Calculated properties

According to r²SCAN, harmonic, Ti2InC (P63/mmc) (element: In) has a one-dimensional root-mean-square displacement of indium at 298 K from r2SCAN of 0.078 Å.